Simulation summary

r2SCAN run on interstitial O near the interface of amorphous HfO2 on amorphous InGaZn4O7, 0.5 Å into the amorphous InGaZn4O7 from interface 1, bonded to 1 Ga + 1 Hf + 1 O at charge 0, bonded to 1 Ga + 1 Hf + 2 Zn at charge -2 (remark: one site in one model; a metastable level in HSE06; the glass itself may hold the carrier; the same calculation in HSE06 missed its lab check) finished: transition level above valence band of amorphous InGaZn4O7 (0/-1) = 1.01 eV, transition level above valence band of amorphous InGaZn4O7 (-1/-2) = 0.96 eV